crystal  symmetry  case  theory  remark  result
uncovered (110) face of tantalum  -  surface Ta atom (bonded to 10 Ta, and to O of the adsorbate; level with the adsorbate-free surface's top heavy atom; one of 2 alike) beside reacted MeOH (split into CH3O (on Ta) and H (on Ta)), adsorption density 0.81 nm⁻²  PBEsol ΔSCF on r2SCAN+rVV10 geometries  other products may be lower  binding energy of the Ta 4f7/2 photoemission line (zero at the Fermi level, calibrated using one measured line) 22.03 eV; Ta 4f7/2 chemical shift referenced to the substrate's own Ta 4f7/2 line 0.46 eV
aqueous-phase ligand exchange [Ba(H2O)9]²⁺ + H2PO4⁻ → [Ba(H2PO4)(H2O)8]⁺ + H2O  -  ligand, in any protonation state: phosphate  ωB97M-V/C-PCM//B3LYP-D4 with no outer waters  the same calculation in ωB97M-V/SMD missed its lab check  log10 of the association constant at 25 °C 3.1
hydrolysis of the Al–O bond in the Al2O3 cluster model Al(OH)F(H2O)-OAl(OH)2(H2O) by H2O in aqueous solution  -  hydrolysis in pure H₂O, 3 explicit waters in addition to the reactants  LC-ωPBE-D3(BJ)/SMD//B3LYP-D4  this method missed its lab check; the metal has fewer neighbors than in many solids, so may react far more easily than its film; the metal may hold too few waters; ωB97M-V's barriers on metals are below measured ones; forms with a further bridge, which can be much lower, were left out  Gibbs energy of activation at 25 °C taken as the largest increase from the reactants or any preceding minimum 36.0 kJ mol⁻¹; log10(k_Eyring/s⁻¹) per bond at 25 °C in pure water 6.5
an SnS-type monolayer of GeSe  -  at -4% biaxial strain, in a form with no polar shift, on the polar form's lattice  HSE06 on r2SCAN+rVV10 geometries  not checked against measurements  total-energy difference E − E(polar) 334.78 meV per 4-atom cell
aqueous [Ta(C4H4O5)(OH)3(H2O)] complex  -  distorted octahedral, singlet, ligand bound by 1 alcohol O and 1 carboxyl O, protonated at carboxyl O; ligand, in any protonation state: L-malate  B3LYP-D4/C-PCM with no outer waters  -  distance from the most positive H to its bonded O atom 0.972 Å; zero-point energy (ZPE) 395.6 kJ mol⁻¹; Ta coordination number 6
S adsorbed on the clean m-ZrO2(-111) surface  -  0.75/nm² coverage  ωB97M-V//r2SCAN+rVV10  not checked against measurements  adsorption energy E_ads (negative = exothermic) -2.67 eV
fragmentation of an isolated WO2(OH) molecule into WO2⁻ and OH upon electron attachment  -  -  CCSD(T)//ωB97X-D3(BJ)  not checked against measurements; spin-contaminated  0 K thermochemical limit for the reaction 3.16 eV
rutile phase of TiO2  -  (001) film, -1% epitaxial strain, P42/mnm structure  r2SCAN+rVV10  not checked against measurements  theoretical band gap 2.21 eV
reaction CuO(iPr-amd)* → Cu(iPr-amd)* + O* on Cu(111)  -  iPr-amd: N,N'-diisopropylacetamidinate  harmonic transition-state theory on optB88-vdW//rev-vdW-DF2  the same calculation in rev-vdW-DF2 missed its lab check on barriers; the saddle has no imaginary mode on a rigid slab  lg(k_fwd/s⁻¹) at 200 °C 4.8; lg(k_fwd/s⁻¹) at 300 °C 6.2; lg(k_fwd/s⁻¹) at 400 °C 7.1; log10 of the reverse reaction rate per site in s⁻¹ at unit coverages and 300 °C 10.0
gaseous Ti(NMe2)2(OH)  -  name: bis(dimethylamido)(hydroxo)titanium  ωB97M-V//ωB97X-D3(BJ)  not checked against measurements; a ground state's spin is unsure; spin-contaminated  EA (adiabatic) 0.01 eV; VDE of the anion 0.29 eV
a 5-layer stack of BN in Ab Bc Ca Ab Bc stacking  -  sites lettered from the bottom, anions in capitals  rev-vdW-DF2 with spin-orbit coupling  not checked against measurements  CBM energy at the M point referenced to the top-surface vacuum level -1.604 eV; CBM weight on layer 1 from the bottom 1 %; CBM weight on layer 2 from the bottom 6 %; CBM weight on layer 3 from the bottom 21 %; CBM weight on layer 4 from the bottom 39 %; CBM weight on layer 5 from the bottom 33 %
(2×1)-reconstructed Si(100) surface with each dimer atom capped by a single H  -  band of the twist of CH2 bonded to C and Si (mixed with the rock of CH3 bonded to C; the higher in wavenumber of 2 such; one mode per cell) at the reacting site after the step Si-H* + Si(nPr)(OMe)3 → Si-Si(nPr)(OMe)2* + MeOH, A_cell = 1.2 nm²  r2SCAN+rVV10  the product may have lower forms  proportion of the band due to the named motion 36 %
layered hexagonal AlN (constrained planar) with 16.7% of the cations replaced by Sc in complete columns along the c axis  -  Al40Sc8N48 supercell, zero stress  HSE06 on r2SCAN+rVV10 geometries  not checked against measurements  E_VBM − E_VBM(wurtzite), aligned at the anions 1.39 eV; ΔCBM vs. wurtzite, anion alignment -0.45 eV
Si28B6P4O75 model of BPSG with three B and two P for every 14 Si  -  reaction P-O + H2O → P-OH + H-O of one molecule with one P-O bond, one scissile bond (1.58 Å, chosen for a low TS), attacked P center bound to 4 O, leaving-group O to 1 P and 1 Si at 131° to the scissile bond  rev-vdW-DF2 on r2SCAN+rVV10 geometries  barely checked against measurements; the glass is a bond-switching model; other bonds change too; probably about 0.2 eV too low, to judge by coupled cluster on molecules; the highest of 3 saddles; the H passes by way of another atom; includes the molecule's move from another atom, where it may react more easily; a higher saddle may lie on the way  reaction barrier measured from the molecule's most stable state beside the bond 1.15 eV
TiAl  P4/mmm, no. 123  interstitial hydrogen diffusion, along [001], the slowest diffusion direction, tunneling neglected  r2SCAN + harmonic transition-state theory  not checked against measurements; run without spin, though r2SCAN would give the crystal moments  common logarithm of the diffusion constant in m² s⁻¹ at 100 °C -17.4; common logarithm of the diffusion constant in m² s⁻¹ at 400 °C -12.1; common logarithm of the diffusion constant in m² s⁻¹ at 800 °C -9.6; diffusion E_a (local Arrhenius slope, 400 °C) 0.88 eV; base-10 logarithm of the Arrhenius prefactor for diffusion in m²/s at 400 °C -5.5
beta-Si3N4  P63/m, no. 176  boron on the silicon site, charge 0, spin 1/2, about Cs symmetry, nucleus: Si with 4 N at 1.73 to 1.76 Å, 3.25 Å from the atom with the most spin, mean of 2 alike  DD-PBE0 on HSE06 geometries  the isotropic part lacks core polarization  isotropic hyperfine interaction with the ²⁹Si nucleus 4.36 MHz; ²⁹Si anisotropic hyperfine parameter b (with A∥ = a + 2b) -0.52 MHz